learned potential, on a structure that it relaxed and DFT didn't gives D019 MoIr3(0001) a nitrogen adatom adsorption energy E_ad predicted by an ML potential on its own relaxed structure of -0.31 eV, an oxygen adatom adsorption energy E_ad predicted by an ML potential on its own relaxed structure of 0.04 eV and a MLIP adsorption energy difference (N minus O) at MLIP-optimized geometries of -0.35 eV.
learned potential, on a structure that it relaxed and DFT didn't predicts that the (10-11) surface of MgRh6As4 (space group P-6m2) has a nitrogen adatom adsorption energy E_ad predicted by an ML potential on its own relaxed structure of 1.33 eV, an oxygen adatom adsorption energy E_ad predicted by an ML potential on its own relaxed structure of 0.69 eV and a MLIP adsorption energy difference (N minus O) at MLIP-optimized geometries of 0.64 eV.
learned potential, on a structure that it relaxed and DFT didn't gives ZrCoP(210) (space group No. 62) a nitrogen adatom adsorption energy E_ad predicted by an ML potential on its own relaxed structure of -0.29 eV.
learned potential, on a structure that it relaxed and DFT didn't predicts that MgRh6Ge4(10-10) (space group No. 187) has a nitrogen adatom adsorption energy E_ad predicted by an ML potential on its own relaxed structure of 0.43 eV, an oxygen adatom adsorption energy E_ad predicted by an ML potential on its own relaxed structure of 0.09 eV and a MLIP adsorption energy difference (N minus O) at MLIP-optimized geometries of 0.34 eV.
learned potential, on a structure that it relaxed and DFT didn't gives Li3Ba4RhP2(0001) (space group No. 160) a nitrogen adatom adsorption energy E_ad predicted by an ML potential on its own relaxed structure of -0.43 eV.
learned potential, on a structure that it relaxed and DFT didn't predicts that the (001) surface of LaRu2Ge2 (space group I4/mmm) has a nitrogen adatom adsorption energy E_ad predicted by an ML potential on its own relaxed structure of 1.06 eV, an oxygen adatom adsorption energy E_ad predicted by an ML potential on its own relaxed structure of -0.56 eV and a MLIP adsorption energy difference (N minus O) at MLIP-optimized geometries of 1.62 eV.
learned potential, on a structure that it relaxed and DFT didn't gives L12 TiIr3(111) (space group No. 221) a nitrogen adatom adsorption energy E_ad predicted by an ML potential on its own relaxed structure of -0.72 eV, an oxygen adatom adsorption energy E_ad predicted by an ML potential on its own relaxed structure of -0.34 eV and a MLIP adsorption energy difference (N minus O) at MLIP-optimized geometries of -0.38 eV.
PET-MAD, on a structure that it relaxed and DFT didn't predicts that the (110) surface of ErYRu2 (space group Fm-3m) has a nitrogen adatom adsorption energy E_ad predicted by an ML potential on its own relaxed structure of -2.02 eV.
PET-MAD, on a structure that it relaxed and DFT didn't predicts that Rh2Ir2Be3(103) (space group No. 139) has a nitrogen adatom adsorption energy E_ad predicted by an ML potential on its own relaxed structure of -0.98 eV, an oxygen adatom adsorption energy E_ad predicted by an ML potential on its own relaxed structure of -1.28 eV and a MLIP adsorption energy difference (N minus O) at MLIP-optimized geometries of 0.30 eV.
learned potential, on a structure that it relaxed and DFT didn't gives Rh6PbAs4(10-10) (space group No. 187) a nitrogen adatom adsorption energy E_ad predicted by an ML potential on its own relaxed structure of 2.03 eV, an oxygen adatom adsorption energy E_ad predicted by an ML potential on its own relaxed structure of 1.15 eV and a MLIP adsorption energy difference (N minus O) at MLIP-optimized geometries of 0.89 eV.
learned potential, on a structure that it relaxed and DFT didn't gives GdPd(010) (space group No. 63) a nitrogen adatom adsorption energy E_ad predicted by an ML potential on its own relaxed structure of -1.20 eV.
learned potential, on a structure that it relaxed and DFT didn't gives Rh6PbGe4(20-21) (space group No. 187) a nitrogen adatom adsorption energy E_ad predicted by an ML potential on its own relaxed structure of -0.22 eV, an oxygen adatom adsorption energy E_ad predicted by an ML potential on its own relaxed structure of 0.50 eV and a MLIP adsorption energy difference (N minus O) at MLIP-optimized geometries of -0.72 eV.
PET-MAD, on a structure that it relaxed and DFT didn't gives DyNiAl(11-21) (space group No. 189) a nitrogen adatom adsorption energy E_ad predicted by an ML potential on its own relaxed structure of -1.56 eV.
PET-MAD, on a structure that it relaxed and DFT didn't gives ZrNiP(210) (space group No. 62) a nitrogen adatom adsorption energy E_ad predicted by an ML potential on its own relaxed structure of -0.88 eV.
learned potential, on a structure that it relaxed and DFT didn't predicts that LaNiP(10-12) (space group No. 194) has a nitrogen adatom adsorption energy E_ad predicted by an ML potential on its own relaxed structure of -0.54 eV.
PET-MAD, on a structure that it relaxed and DFT didn't predicts that the (51-1) surface of Rh6Ir4Ge (space group C2/m) has a nitrogen adatom adsorption energy E_ad predicted by an ML potential on its own relaxed structure of -0.51 eV, an oxygen adatom adsorption energy E_ad predicted by an ML potential on its own relaxed structure of 0.28 eV and a MLIP adsorption energy difference (N minus O) at MLIP-optimized geometries of -0.79 eV.
PET-MAD, on a structure that it relaxed and DFT didn't gives RhIrGa2(110) (space group No. 225) a nitrogen adatom adsorption energy E_ad predicted by an ML potential on its own relaxed structure of 0.69 eV, an oxygen adatom adsorption energy E_ad predicted by an ML potential on its own relaxed structure of 0.49 eV and a MLIP adsorption energy difference (N minus O) at MLIP-optimized geometries of 0.20 eV.
PET-MAD, on a structure that it relaxed and DFT didn't gives ReMn2Rh3(001) (space group No. 123) a nitrogen adatom adsorption energy E_ad predicted by an ML potential on its own relaxed structure of -2.61 eV, an oxygen adatom adsorption energy E_ad predicted by an ML potential on its own relaxed structure of -1.60 eV and a MLIP adsorption energy difference (N minus O) at MLIP-optimized geometries of -1.02 eV.
PET-MAD, on a structure that it relaxed and DFT didn't gives Dy2Ni2Sn(112) (space group No. 71) a nitrogen adatom adsorption energy E_ad predicted by an ML potential on its own relaxed structure of -1.11 eV.
learned potential, on a structure that it relaxed and DFT didn't gives DyCo3B2(10-10) (space group No. 191) a nitrogen adatom adsorption energy E_ad predicted by an ML potential on its own relaxed structure of -1.12 eV.